B3LYP-D4/C-PCM predicts that the second transition state in the aqueous cleavage of the Ge-O bond of Ge(OH)3-OSiH3 (a cluster model of SiGe's oxide) by acetic acid (3 further explicit waters, etchant at 1 mol/L, associative path; at this point: H transfer) has a Ge-O distance (bond to the leaving group) of 1.978 Å and a magnitude of the imaginary frequency of 454 cm-1.

PBEsol + Boltzmann transport with a constant mean free path predicts that Ba3Ge2N2 (P21/m) (geometry optimized at the r²SCAN level, axis convention b < a < c) (remark: the same calculation in r2SCAN missed its lab check; without dispersion, so weakly bound layers or chains may lie too far apart; so anisotropic that a polycrystal's value can lie far from the mean; numerically unsure, as it hardly conducts in one direction) has an apparent carrier density from the size of the mean Hall coefficient at 295 K of 0.672 ×10²² cm⁻³.

optB88-vdW//rev-vdW-DF2 predicts that the reaction 2 Ni(tmeda)Cl2(g) + 4/3 SiH2I2(g) → Ni2Si(s) + 2 tmeda(g) + 1/3 SiCl4(g) + 4/3 I2(g) + 8/3 HCl(g) (tmeda: tetramethylethylenediamine) (remark: this method missed its lab check, putting depositions too far uphill) has an electronic reaction energy of 0.76 eV, a reaction free energy with each gas at 1 bar (200 °C) of -1.64 eV, a reaction free energy with each gas at 1 bar (300 °C) of -2.09 eV and a reaction free energy with each gas at 1 bar (400 °C) of -2.53 eV.

DFT-PBEsol gives ZB GaN containing 8.33% zinc and 8.33% zirconium (cation basis) (fully relaxed, single Ga40Zn4Zr4N48 SQS) (remark: the same calculation in HSE06 missed its lab check) a computed band gap (counting any defect levels) of 1.32 eV.

PBE0-D3(BJ) predicts that gaseous In(SiMe3)Cl2 has a In-Si distance (centre to ligand) of 2.579 Å, a In-Cl distance (centre to ligand) of 2.345 Å, an intrinsic atomic orbital charge on the central In of 0.70 e and a Bader charge on the central In of 1.03 e.

r2SCAN+rVV10 predicts that the reaction Hf(CH3)3* + F* + CH4(g) → Hf(CH3)4* + HF(g) at a top Hf atom (originally bonded to 5 F and 1 O) on amorphous HfO2 with 6.7 F per nm² (1.19 nm² cell) (remark: not checked against measurements; a state may be metastable; one patch of a glass that a learned potential made; the surface is metastable, as it has a lower form) has a reaction energy of the ligand's uptake of 3.36 eV.

DFT-r2SCAN gives a-InGaZnO (In:Ga:Zn = 2:1:3) with one O atom replaced by N (defect charge 0, one N–Ga bond (1.84 Å) and two N–Zn bonds (1.89, 1.95 Å)) (remark: a learned potential made the glass) a Bader charge of that N of -1.13 e.

optB88-vdW on rev-vdW-DF2 geometries predicts that an ordered monolayer of the carboxylic acid C7H6O2 (R-COOH → RCOO* + ½ H2, R = phenyl) on bare Cu(100) (5.26 molecules per nm², 2 per cell) (remark: this kind of calculation missed its lab check; such changes were mostly too negative; noisy by about 0.05 eV) has a change in work function on coating of -1.25 eV.

HSE06 (partly with r2SCAN force constants) + T-matrix and Boltzmann transport gives Bi on Mg's site in MgO (Fm-3m) (charge +1, no free-carrier scattering, 1e20 defects/cm³) (remark: the same calculation in r2SCAN missed its lab check on dopants that give free carriers; the defect's scattering is probably a little low) a mean phonon-defect scattering rate from the force-constant change alone (2 THz) of 0.19 ns⁻¹, a mean phonon-defect scattering rate from the force-constant change alone (3 THz) of 1.4 ns⁻¹, a mean phonon-defect scattering rate from the force-constant change alone (4 THz) of 6.7 ns⁻¹, a mean phonon-defect scattering rate from the force-constant change alone (6 THz) of 81 ns⁻¹, a mean phonon-defect scattering rate from the force-constant change alone (8 THz) of 170 ns⁻¹ and a mean phonon-defect scattering rate from the force-constant change alone (12 THz) of 220 ns⁻¹.

ωB97M-V//ωB97X-D3(BJ) predicts that gaseous SiF(NMe2)2 (name: bis(dimethylamido)fluorosilicon) (remark: not checked against measurements) has a vertical ionization energy of 7.22 eV, an adiabatic ionization energy of 5.74 eV, a vertical electron affinity of 0.55 eV, an adiabatic electron affinity of 1.43 eV and an anion vertical detachment energy of 2.04 eV.

optB88-vdW//rev-vdW-DF2 predicts that the HN(CH3)2 adsorbate on a Mo/Si-terminated (110) slab of tetragonal MoSi2 (remark: the same calculation in rev-vdW-DF2 missed its lab check) has an adsorption energy (negative if bound) of -1.40 eV and a formation energy (against CH4(g), NH3(g) and H2(g)) of 0.48 eV.

RPBE//rev-vdW-DF2 gives the reaction SiH3OH* → SiH3* + OH* on Mo(111) (remark: it probably has a faster way to split; only an estimate, as no saddle converged) an activation barrier from the adsorbed reactant of 0.13 eV and an energy of the transition state relative to the gas-phase reactant of -0.95 eV.